Calculated properties

Crystal & Symmetry & Case & Functional & Remark & Result \\
\hline
NaSi6 & Cmcm, #63 & r2SCAN-optimized geometry with lattice parameters a < b < c & HSE06 + Boltzmann transport with a constant mean free path & the same calculation in r2SCAN missed its lab check; so anisotropic that a polycrystal's value can lie far from the mean & ordinary weak-field Hall coefficient at 295 K (negative if electron-like) (field along a) -14.0 ×10⁻¹⁰ m³/C; ordinary weak-field Hall coefficient at 295 K (negative if electron-like) (field along b) -5.28 ×10⁻¹⁰ m³/C; ordinary weak-field Hall coefficient at 295 K (negative if electron-like) (field along c) 0.149 ×10⁻¹⁰ m³/C; ordinary weak-field Hall coefficient at 295 K (negative if electron-like) (averaged over directions) -6.39 ×10⁻¹⁰ m³/C \\
Ca2Pd3Sb4 & I4/mmm & r2SCAN structure & HSE06 + Boltzmann transport with a constant relaxation time & the same calculation in r2SCAN missed its lab check on Hall coefficients for a constant mean free path; a component's sign depends on the scattering that is assumed; may not be converged; so anisotropic that a polycrystal's value can lie far from the mean & ordinary weak-field Hall coefficient at 295 K (negative if electron-like) (field along a) 1.07 ×10⁻¹⁰ m³/C; ordinary weak-field Hall coefficient at 295 K (negative if electron-like) (field along c) -3.12 ×10⁻¹⁰ m³/C; ordinary weak-field Hall coefficient at 295 K (negative if electron-like) (averaged over directions) -0.322 ×10⁻¹⁰ m³/C \\
YNi4B & P6/mmm, #191 & r2SCAN-relaxed structure & LAK + Boltzmann transport with a constant relaxation time & the same calculation in r2SCAN missed its lab check on Hall coefficients for a constant mean free path; a component's sign depends on the scattering that is assumed; so anisotropic that a polycrystal's value can lie far from the mean & ordinary weak-field Hall coefficient at 295 K (negative if electron-like) (field along a) 2.16 ×10⁻¹⁰ m³/C; ordinary weak-field Hall coefficient at 295 K (negative if electron-like) (field along c) 2.25 ×10⁻¹⁰ m³/C; ordinary weak-field Hall coefficient at 295 K (negative if electron-like) (averaged over directions) 2.19 ×10⁻¹⁰ m³/C \\
W2CoB2 & Immm, #71 & r2SCAN-optimized geometry with lattice parameters a < b < c & r²SCAN + SOC + Boltzmann transport with a constant relaxation time & the same calculation in r2SCAN missed its lab check on Hall coefficients for a constant mean free path; the mean Hall coefficient's sign depends on the scattering that is assumed & ordinary weak-field Hall coefficient at 295 K (negative if electron-like) (field along a) 0.652 ×10⁻¹⁰ m³/C; ordinary weak-field Hall coefficient at 295 K (negative if electron-like) (field along b) -2.71 ×10⁻¹⁰ m³/C; ordinary weak-field Hall coefficient at 295 K (negative if electron-like) (field along c) 0.481 ×10⁻¹⁰ m³/C; ordinary weak-field Hall coefficient at 295 K (negative if electron-like) (averaged over directions) -0.524 ×10⁻¹⁰ m³/C \\